Calculated properties

formula, symmetry, system, method, remark, result
reactant complex (RC) for the ligand-exchange reaction SnH3Cl + AlH3 → SnH4 + AlH2Cl in the gas phase, -, spin multiplicity 1, ωB97X-D3(BJ), -, "entropy difference ΔS vs. free reactants (298 K, 1 bar) -120.0 J/(mol K); Hirshfeld charge of the first reactant fragment 0.24 e"
rhodium (Rh), Fm-3m, "antimony atoms randomly occupying rhodium lattice sites, c = 12.0/100 per lattice site", PBEsol, -, "rms displacement u_rms of atoms from their lattice sites 0.10 angstrom; maximum principal strain of any cell against the equal-volume ideal crystal, uncertainty up to 2 percentage points 0.4 %"
"Sb-substituted 2H-MoTe2 (P63/mmc, 2.08% of Te replaced, N_Sb = 5.4×10²⁰ cm⁻³)", -, "layered bulk, periodic dopants (q = 0), undoped r2SCAN+rVV10 cell, w/o SOC", HSE06 on r2SCAN+rVV10 geometries, this method missed its lab check, "calculated E_g(doped) − E_g(undoped), taken between host-like band edges -0.099 eV"
cobalt (Co), P63/mmc, "[-12-10]-oriented step edge on the (10-10) face, monolayer-high step on the unreconstructed (30-31) vicinal surface, 11.9 Å wide terraces with closely spaced top two planes, edge termination second lowest in PBEsol energy, with 6-fold coordinated Co as its least coordinated atom", RPBE on rescaled PBEsol geometries, such dipoles came out smaller than the few measured ones, dipole moment per step-edge period μ_step (positive for a work function decrease) 0.279 D
aminated m-HfO2(001) carrying 3.8 μ2-NH2 and 3.8 μ2-OH per nm², -, "band of the scissor of NH2 bonded to two Hf (one mode per cell) at the reacting site before the step N-H* + SiMe3(NMe2) → N-SiMe3* + HNMe2, cell area 1.1 nm²", r2SCAN+rVV10, such values missed their lab check in r2SCAN+rVV10, harmonic frequency 1558 cm^-1; harmonic wavenumber after deuteration (H → D) 1147 cm^-1
amorphous In-Ga-Zn oxide (In:Ga:Zn = 2:1:3), -, "O atom (bonded to 1 In, 1 Ga and 1 Zn at 1.82 to 2.10 Å), defect-free, quenched sample 7", LAK on r2SCAN geometries, such values missed their lab check; a learned potential made the glass, oxygen-17 quadrupolar coupling C_Q 4.62 MHz
the reaction Al(iPr-amd)(CH3)2* → Al(CH3)2* + iPr-amd* on Al-terminated Ni2Al3(10-11), -, "iPr-amd: N,N'-diisopropylacetamidinate", RPBE//rev-vdW-DF2, "the saddle has no imaginary mode on a rigid slab; the barrier may be far too high, as the path may not begin at the reactant's lowest pose; the saddle is mainly another motion than the bond's breaking; the reactant is unbound in this method, so this means little", "forward barrier E_a,fwd, referenced to the adsorbed reactant 0.23 eV"
β-silicon nitride, -, "Ti_Si-Mg_Si pair, net magnetization 1 μB (q = +1), 0 μB (q = 0)", HSE06, "from an extrapolated curve; such barriers missed their lab check, and real ones can be far lower", "hole capture barrier E_b (classical, CCD, initial charge state q = 0) 0.09 eV; Marcus hole-capture barrier, q = 0 0.11 eV"
amorphous In-Ga-Zn oxide (In:Ga:Zn = 1:2:1), -, "O atom (neighbours Ga at 1.82 Å (which has 4 O), In at 2.12 Å (6 O), In at 2.19 Å (5 O)), defect-free, quenched sample 8", LAK ΔSCF on r2SCAN geometries, not checked against measurements; a learned potential made the glass, "E_B(O 1s) − ⟨E_B(O 1s, defect-free film)⟩ -0.52 eV"
4H-silicon carbide, -, "O_i-Al_Si pair, 4H polytype, charge +1, Cs symmetry, local vibrational mode: the 4th highest of 4, an asymmetric Si-O-Al stretch, in a phonon gap", r2SCAN, -, squared amplitude of the normalized mass-weighted eigenvector on a C atom 1.97 Å from the defect Al 0.37; proportion of the vibrational mode's kinetic energy localised on the oxygen of the defect 0.19; squared amplitude of the normalized mass-weighted eigenvector on a Si atom 1.73 Å from the defect O 0.11; fraction of the mode's kinetic energy on a nearby Si atom 0.07; squared amplitude of the normalized mass-weighted eigenvector on a C atom 1.33 Å from the defect O 0.03
tungsten disilicide (WSi2), -, "[3-31]-oriented step edge on the (110) face, C11b structure, unreconstructed, one layer high, from the vicinal (5 4 -3) surface with terraces 10.2 Å wide", RPBE on rescaled PBEsol geometries, "rough, as it depends on the slab's thickness; such dipoles came out smaller than the few measured ones", dipole moment per step-edge period μ_step (positive for a work function decrease) -0.014 D
gas-phase proton-transfer reaction BI2CH3 + HI → BI3 + CH4, -, -, CCSD(T)//ωB97X-D3(BJ), -, molar reaction enthalpy Δ_rH at T = 298 K -43.3 kJ/mol
α-alumina, R-3c, "Zr_Al-Y_Al pair, charge 0, spin 1/2, about C3 symmetry, nucleus: O with 3 Al at 1.81 to 1.96 Å and 1 Y at 2.08 Å, 4.07 Å from the atom with the most spin, mean of 3 alike", r2SCAN on HSE06 geometries, in a test radical the isotropic part was over 25% off the all-electron value, Fermi contact hyperfine coupling a_iso of ¹⁷O -1.83 MHz; ¹⁷O anisotropic HFCC A_aniso (A∥ = A_iso + 2A_aniso) -0.70 MHz
"hydroxylated hexagonal La2O3(0001), with 10.0 OH per nm²", -, "surface O atom (bonded to 5 La; 3.3 Å below the adsorbate-free surface's top heavy atom) beside the adsorbed product of the step O-H* + AlMe3 → O-AlMe2* + CH4, coverage 0.83 per nm²", PBEsol ΔSCF on r2SCAN+rVV10 geometries, "its lab check passed, but had no case like this; one of several forms of this termination; the surface is metastable, as it has a lower form; the product may have lower forms; a little less sure, as it converged slowly", binding energy E_b of the oxygen 1s level with respect to the vacuum level of the surface without adsorbates (calibrated to one measured line) 531.89 eV
F solute atom at the [001] symmetric tilt Σ5 (310) grain boundary in face-centred cubic Au, -, 1 solute atom per 0.54 nm², PBEsol, only its sign in r2SCAN was checked against measurements, "Rice-Wang strengthening energy per solute atom (positive = strengthening, negative = embrittling), solute left at its as-cleaved site -0.34 eV"
amorphous In-Zn-O with In:Zn = 1:2, -, "Zn atom (bonded to 4 O; 3.53 Å from the defect) at interstitial H (charge -1; as a hydroxyl; nearest metals Zn at 2.4 Å, Zn at 2.5 Å, Zn at 2.5 Å, Zn at 2.5 Å and In at 3.1 Å)", r2SCAN, "not checked against measurements; a learned potential made the glass; it may ionize in a larger cell; metals trap two of the electrons, and in HSE06 such forms are almost never as stable as charge +1; includes a lasting rearrangement of the glass; without the cell's charged background, about 0.2 eV higher per unit of positive charge; with the core hole its sign may differ", initial-state contribution to the Zn 1s binding energy shift from the average over Zn atoms in the defect-free film -0.11 eV; initial-state Zn 1s core-level binding energy shift relative to the same atom in the defect-free structure 0.09 eV
monoclinic ZrO2, P21/c, "Al on Zr's site next to Al on Zr's site, charge -1, spin 1/2, about C1 symmetry, nucleus: O with 1 Al at 1.84 Å and 2 Zr at 2.19 to 2.23 Å, 2.4 Å from the atom with the most spin", PBEsol on HSE06 geometries, this charge is never the stable one, Fermi contact hyperfine coupling a_iso of ¹⁷O -30.7 MHz; ¹⁷O anisotropic HFCC A_aniso (A∥ = A_iso + 2A_aniso) -37.9 MHz; eQV_zz/h at the ¹⁷O nucleus -2.76 MHz; spin-up minus spin-down electron count in the atom's Voronoi cell 0.243 electrons
amorphous Ta2O5 with a surface OH density of 4.7 nm⁻², -, "N atom (in C7H12NOZr; bonded to 2 C and Zr) of the adsorbed product of the step O-Zr(C5H5)(NMe2)2* + H2O → O-Zr(C5H5)(NMe2)(OH)* + HNMe2 (earlier: ZrCp(NMe2)3 binds at O-H and loses NMe2 as HNMe2), adsorption density 0.79 nm⁻²", r2SCAN ΔSCF on r2SCAN+rVV10 geometries, "its lab check passed, but had no case like this; one small patch, and a learned potential made the glass; the surface is metastable, as it has a lower form; the product may have lower forms", binding energy E_b of the nitrogen 1s level with respect to the vacuum level of the surface without adsorbates (calibrated to one measured line) 402.62 eV
amorphous Ga-Zn-O with Ga:Zn = 1:1, -, "O atom (bonded to 3 Ga; 3.11 Å from the defect) at interstitial H (charge -1; as a hydroxyl; nearest metals Ga at 2.5 Å, Zn at 2.6 Å, Zn at 2.7 Å, Ga at 2.7 Å and Ga at 3.6 Å)", LAK on r2SCAN geometries, such values missed their lab check; a learned potential made the glass; metals trap two of the electrons; includes a lasting rearrangement of the glass, oxygen-17 quadrupolar coupling C_Q 4.66 MHz
α-cristobalite SiO2(101) surface with 4.9 single silanol groups per nm², -, "band of the Hf-O stretch of O bonded to Hf and O (mixed with the bend of OH bonded to Hf and Si; 2 modes per cell) at the reacting site after the step O-HfCl3* + H2O2 → O-HfCl2(OOH)* + HCl (earlier: HfCl4 binds at O-H and loses Cl as HCl), cell area 1.6 nm²", PBEsol, the product may have lower forms, bond length averaged over the stretching bonds 2.054 angstrom
gallium arsenide (GaAs), -, "V_Ga-Si_As pair, charge -1, spin 1/2, about Cs symmetry, nucleus: As with 4 Ga at 2.45 to 2.47 Å, 4.0 Å from the atom with the most spin", r2SCAN on HSE06 geometries, this charge is never the stable one; the isotropic part lacks core polarization; in a test radical the isotropic part was over 25% off the all-electron value, ⁷⁵As isotropic hyperfine coupling constant a_iso 39.2 MHz; ⁷⁵As dipolar hyperfine coupling A_dip (A∥ = A_iso + 2A_dip) 15.6 MHz
bare Ta(110) slab, -, "Si atom (in C3H9Si; bonded to 3 C, and to 3 Ta of the surface) of reacted SiHMe3 (split into C3H9Si (on Ta) and H (on Ta)), adsorption density 0.81 nm⁻²", PBEsol ΔSCF on r2SCAN+rVV10 geometries, "its lab check passed, but had no case like this; other products may be lower", "Si 2p3/2 core-level binding energy (CLBE, Fermi-level reference, aligned to one measured peak) 99.89 eV"
WC, P-6m2, "free-standing 0.43 nm diameter [0001] nanowire, 4 atoms per repeat, as W2C2", RPBE on rescaled r2SCAN geometries, this method missed its lab check on elements' work functions; partly reconstructed from the ideal cut, workfunction ϕ 4.67 eV
amorphous Ga-Zn-O with Ga:Zn = 5:1, -, "O atom (bonded to 3 Ga; 3.53 Å from the defect) (the higher in coupling of 2 such) at interstitial H (charge -1; as a hydroxyl; nearest metals Ga at 2.4 Å, Ga at 2.6 Å, Ga at 2.7 Å, Zn at 3.0 Å and Ga at 3.2 Å)", HSE06 on r2SCAN geometries, such values missed their lab check; a learned potential made the glass; metals trap two of the electrons, oxygen-17 quadrupolar coupling C_Q 6.76 MHz
"GaN (wurtzite), Zn content 25% and Sn content 25% of cation sites", -, "0 GPa, Ga24Zn12Sn12N48 quasirandom supercell, single configuration, one polar domain", HSE06, not checked against measurements, elastic stiffness constant C11 295 GPa; elastic stiffness constant C12 118 GPa; elastic stiffness constant C13 92 GPa; elastic stiffness constant C33 318 GPa; elastic stiffness constant C44 78 GPa
nickel monosilicide (NiSi), Pnma, "MnP prototype, b < a < c setting, negative hydrostatic pressure", r2SCAN, "not well converged with the k-mesh, so an early peak may not be real; past the first instability in r2SCAN", hydrostatic tensile stress at a mean linear strain of 8% 23.7 GPa; hydrostatic tensile stress at a mean linear strain of 10% 25.4 GPa; hydrostatic tensile stress at a mean linear strain of 12% 24.7 GPa
amorphous In-Zn oxide (In:Zn = 2:1), -, "In atom (bonded to 5 O; 3.93 Å from the defect) at interstitial H (charge -1; as a hydroxyl; nearest metals Zn at 2.5 Å, Zn at 2.6 Å, Zn at 2.6 Å, In at 2.7 Å and In at 2.8 Å)", HSE06 on r2SCAN geometries, "such values missed their lab check, which had only other elements; a learned potential made the glass; it may ionize in a larger cell; metals trap two of the electrons, and in HSE06 such forms are almost never as stable as charge +1", ¹¹⁵In nuclear quadrupole coupling constant (C_Q) -210 MHz
CH3CH2I* → CH2CH2I* + H* on Ir(111) at a MeCp precoverage of 1.9 nm⁻², -, surface cell area 1.61 nm², harmonic transition-state theory on RPBE//rev-vdW-DF2, any barrier to entering the layer is left out; further bonds break past the saddle, "log10 of the reactive sticking probability at 300 °C, assuming no blocking by the layer -10.7"
rutile germanium dioxide, P42/mnm, "Ga_Ge-F_O pair, charge 0, atom: Ga with 5 O at 1.87 to 1.94 Å and 1 F at 2.07 Å, part of the defect", PBEsol ΔSCF on r2SCAN geometries, "such values missed their lab check, which had only other elements", Ga 2p core-level binding energy shift relative to substitutional Ga on the Ge site in charge state -1 0.72 eV
a-InGaZnO (In:Ga:Zn = 1:1:2), -, "O atom (neighbours Ga at 1.82 Å (which has 4 O), Ga at 1.86 Å (3 O), Zn at 1.97 Å (4 O); 3.42 Å from the defect) at an O vacancy with one H 2.2 Å away (charge 0; as H on metal; the missing O was bonded to 2 Ga and 1 Zn; the metals nearest to the vacant site are Ga at 1.9 Å, Zn at 2.5 Å, Ga at 2.7 Å, Zn at 3.1 Å and Zn at 3.2 Å)", HSE06 on r2SCAN geometries, not checked against measurements; a learned potential made the glass; this form is never the stable one in HSE06, ¹⁷O isotropic hyperfine coupling constant -71.0 MHz; smallest-magnitude principal value of the ¹⁷O hyperfine tensor -58.1 MHz; intermediate-magnitude principal component of the oxygen-17 hyperfine interaction -58.8 MHz; largest-magnitude ¹⁷O A-tensor principal component -96.0 MHz
a-InGaZnO (In:Ga:Zn = 3:2:1), -, "O atom (of a hydroxyl; neighbours Zn at 2.03 Å (which has 3 O), In at 2.23 Å (6 O); H at 0.985 Å; 0.98 Å from the defect) at interstitial H (charge +1; as a hydroxyl; nearest metals Zn at 2.4 Å, In at 2.6 Å, Zn at 2.8 Å, Ga at 3.2 Å and Ga at 3.4 Å), 1 eV smearing, energy calibration from the experimental ZnO peak position", r2SCAN with half a core hole, not checked against measurements; a learned potential made the glass, O K-edge absorption cross section at the 1st of 3 peaks 0.77 Mb; X-ray absorption cross-section σ at the 2nd of 3 O K-edge peaks 1.29 Mb; peak absorption cross section σ_peak at the oxygen K edge (3rd peak out of 3) 0.51 Mb
the reaction Ru(CH2CHCH2)2(cod)* + O* → Ru(CH2CHCH2)(CH2CCH2)(cod)* + OH* on Ru(0001) precovered with 7.5 O per nm², -, "1.59 nm² cell, cod: 1,5-cyclooctadiene", r2SCAN+rVV10//rev-vdW-DF2, the same calculation in rev-vdW-DF2 missed its lab check on clean surfaces' barriers; the clean surface's cell may differ in width, "transition-state destabilization relative to the clean surface, both energies referenced to the gas (positive = less stable) 1.06 eV"